Simulation summary

- PdMgSrBa (space group R3m), (112̄0) surface, 6.9 Å thick: r²SCAN+SOC density of states within about 0.2 eV of the Fermi level 0.718 states/eV per atom
- W₄NbS₈Se₂ (space group Cm), free-standing 2D crystal, 2 monolayers: r²SCAN+rVV10 density of states within about 0.2 eV of the Fermi level 0.242 states/eV per atom
- Ir₃ZrMg₂ (space group Cmmm), (010) surface, 20.1 Å thick: HSE06 hybrid DFT density of states within about 0.2 eV of the Fermi level 0.297 states/eV per atom
- Pt₂Co (space group I4/mmm), (100) surface, 5.4 Å thick: HSE06 hybrid DFT density of states within about 0.2 eV of the Fermi level 0.334 states/eV per atom, spin polarisation near the Fermi level 30.95 %, largest spin moment on one atom 2.448 μB
- β-niobium hemicarbide, (101̄0) surface, 20.2 Å thick: rev-vdW-DF2 density of states within about 0.2 eV of the Fermi level 0.521 states/eV per atom
- Al₃Ir (space group Pnma), (110) surface, 7.8 Å thick: r2SCAN meta-GGA (remark: doubtful) density of states within about 0.2 eV of the Fermi level 0.277 states/eV per atom
- Pt₂LaSrAs₂ (space group P3̄m1): r²SCAN+SOC density of states within about 0.2 eV of the Fermi level 0.305 states/eV per atom
- Mo₂W₃Nb₃ (space group Immm), (010) surface, 9.0 Å thick: DFT (PBEsol) density of states within about 0.2 eV of the Fermi level 0.738 states/eV per atom
- Ti5InBi2 (space group I4/mcm), (100) surface, 10.6 Å film: DFT (PBEsol) density of states within about 0.2 eV of the Fermi level 1.154 states/eV per atom
- iridium, (0001) slab, around 13 angstroms thick, outermost iridium swapped out for platinum: WC density of states within about 0.2 eV of the Fermi level 1.231 states/eV per atom
- Al₃GaW₃Ge₂ (space group C2): r²SCAN+SOC density of states within about 0.2 eV of the Fermi level 0.296 states/eV per atom
- CoSeS (space group P3m1), free-standing 2D crystal, 2 monolayers: LDA (VWN) density of states within about 0.2 eV of the Fermi level 0.701 states/eV per atom